Calculated properties

With RPBE-D3//r2SCAN+rVV10, we obtain for XeF2 adsorbed on Si(100)-(2×1) with one NH2 and one H per dimer, all NH2 on the same side of the row (coverage 0.85 per nm², reacted: split into Xe (unbound) and 2 × F (on Si), 2 Xe-F bonds opened) (remark: not checked against measurements; other products may be lower) a reactive chemisorption energy, gas-phase reference (negative = exothermic) of -6.32 eV. Calculations on ClF3 on hydroxylated wurtzite-phase ZnO(0001) carrying 5.6 μ-OH groups per nm² (coverage 0.92 per nm², reacted: split into F2Cl (on O and Zn) and F (on Zn), 1 Cl-F bond opened) with RPBE-D3//r2SCAN+rVV10 (remark: not checked against measurements; the slab has an unscreened polarization field; other products may be lower) yield a reactive chemisorption energy, gas-phase reference (negative = exothermic) of -3.53 eV. With HSE06-D3//r2SCAN+rVV10, we obtain for SiH2Cl2 adsorbed on a bare InAs(110) slab (coverage 0.64 per nm², reacted: split into SiH2Cl (on As) and Cl (on In), 1 Si-Cl bond opened) (remark: the same calculation in r2SCAN+rVV10 missed its lab check; other products may be lower) a reactive chemisorption energy, gas-phase reference (negative = exothermic) of -0.94 eV. Calculations on SiMe2Cl2 adsorbed on bare monoclinic HfO2(-111) (coverage 0.76 per nm², reacted: split into SiC2H6Cl (on Hf and O) and Cl (on Hf), 1 Si-Cl bond opened) with HSE06-D3//r2SCAN+rVV10 (remark: not checked against measurements; other products may be lower) yield a reactive chemisorption energy, gas-phase reference (negative = exothermic) of -3.01 eV. With HSE06-D3//r2SCAN+rVV10, we obtain for adsorption structure of C2H6 on bare, non-hydroxylated β-Si3N4(0001) (coverage 0.67 per nm², reacted: split into C2H5 (on Si) and H (on N), 1 C-H bond opened) (remark: not checked against measurements; the surface is metastable, as it has a lower form; other products may be lower) a reactive chemisorption energy, gas-phase reference (negative = exothermic) of -2.12 eV. Calculations on ZrCl4 on TiN(111) capped by 1 ML F in the N lattice sites of the next layer (coverage 1.08 per nm², reacted: split into ZrCl3 (on F) and Cl (on Ti), 1 Zr-Cl bond opened) with r2SCAN+rVV10 (remark: not checked against measurements; an idealized termination; other products may be lower) yield a reactive chemisorption energy, gas-phase reference (negative = exothermic) of -0.68 eV. Calculations on SiH3(NiPr2) on an otherwise clean Ti(0001) surface (coverage 0.84 per nm², reacted: split into SiC6H14N (on Ti) and 3 × H (on Ti), 3 Si-H bonds opened) with r2SCAN+rVV10 (remark: this method missed its lab check; the slab's magnetism is unchecked; the slab's magnetism is probably much exaggerated; other products may be lower) yield a reactive chemisorption energy, gas-phase reference (negative = exothermic) of -5.07 eV. With r2SCAN+rVV10, we obtain for ClF3 on an otherwise clean Pd(111) surface (coverage 0.95 per nm², reacted: split into Cl (on Pd) and 3 × F (on Pd), 3 Cl-F bonds opened) (remark: this method missed its lab check) a reactive chemisorption energy, gas-phase reference (negative = exothermic) of -6.92 eV. Calculations on Ti(OiPr)4 adsorbed on Ge(100)-(2×1), with one OH and one H on each dimer, and every OH on the same side of the row (coverage 0.39 per nm², reacted: TiC12H29O5 (with OH from the surface, on Ge)) with RPBE-D3//r2SCAN+rVV10 (remark: not checked against measurements; other products may be lower) yield a reactive chemisorption energy, gas-phase reference (negative = exothermic) of -0.97 eV.